Computed values

| Formula | Case | Theory | Remark | Result |
|---|---|---|---|---|
| Ce-substituted ZnO in the zinc blende structure, 2.08% of cation sites, charge-balanced by empty cation sites (2.08% of cation sites) | zero stress, one Zn<sub>46</sub>CeO<sub>48</sub> special quasirandom structure (SQS) | r2SCAN+rVV10 | - | ECN(Zn) 4.0; average first-shell bond length of Zn 1.965 angstrom; ECN(Ce) 4.4; average first-shell bond length of Ce 2.209 angstrom; ECN(O) 3.9; average first-shell bond length of O 1.968 angstrom |
| In-substituted Zn<sub>0.67</sub>Mg<sub>0.33</sub>O in the zinc blende structure, 4.17% of cation sites, charge-balanced by empty cation sites (2.08% of cation sites) | zero stress, one Zn<sub>29</sub>Mg<sub>16</sub>In<sub>2</sub>O<sub>48</sub> special quasirandom structure (SQS) | r2SCAN+rVV10 | - | ECN(Zn) 4.0; average first-shell bond length of Zn 1.971 angstrom; ECN(Mg) 4.0; average first-shell bond length of Mg 1.957 angstrom; ECN(In) 4.0; average first-shell bond length of In 2.057 angstrom |
| La-substituted ZnO in the zinc blende structure, 12.5% of cation sites, charge-balanced by empty cation sites (6.25% of cation sites) | zero stress, one Zn<sub>39</sub>La<sub>6</sub>O<sub>48</sub> special quasirandom structure (SQS) | r2SCAN+rVV10 | - | ECN(Zn) 4.0; average first-shell bond length of Zn 1.972 angstrom; ECN(La) 4.6; average first-shell bond length of La 2.360 angstrom; ECN(O) 3.5; average first-shell bond length of O 1.987 angstrom |
| t-phase Hf<sub>0.5</sub>Zr<sub>0.5</sub>O<sub>2</sub> (P42/nmc) with 3.12% Zn (cation-site basis) and 1.56% compensating O vacancies (O-site basis) | epitaxially strained to the (111) plane of the polar phase at +2% biaxial strain, in its own lowest-energy orientation, single Zr<sub>16</sub>Hf<sub>15</sub>ZnO<sub>63</sub> SQS | r2SCAN+rVV10 | the tetragonal cell is distorted, and is tetragonal only on average | ECN(Zn) 3.6; average first-shell bond length of Zn 1.970 angstrom; ECN(Hf) 6.5; average first-shell bond length of Hf 2.126 angstrom; ECN(Zr) 6.4; average first-shell bond length of Zr 2.143 angstrom |
| perovskite SrHfO<sub>3</sub> with 1 Zn_Hf and 2 Nb_Hf substitutions in 8 formula units | lowest in energy of the arrangements tried, relaxed to σ<sub>ij</sub> = 0, P-1 space group | r2SCAN+rVV10 | not checked against measurements | effective co-ordination number of zinc 5.9; maximum displacement d<sub>max</sub> of Zn from its ideal site 0.00 angstrom; average bond length d<sub>av</sub> of Nb 1.986 angstrom; shortest bond distance involving niobium 1.940 angstrom; effective co-ordination number of niobium 5.9; maximum displacement d<sub>max</sub> of Nb from its ideal site 0.00 angstrom |
| layered hexagonal ZnO, held flat, with Al substituted on 12.5% of cation sites and 6.25% of cation sites left vacant for charge compensation | zero stress, one Zn<sub>39</sub>Al<sub>6</sub>O<sub>48</sub> special quasirandom structure (SQS) | r2SCAN+rVV10 | - | ECN(Zn) 4.4; average first-shell bond length of Zn 2.012 angstrom; ECN(Al) 4.6; average first-shell bond length of Al 1.845 angstrom; ECN(O) 4.0; average first-shell bond length of O 1.978 angstrom |